Computed values

At the PBE+D3(BJ) level, ZnCl2 (R-3m) (at 1.5 GPa) shows a ΔV/V0 of -5.287 %.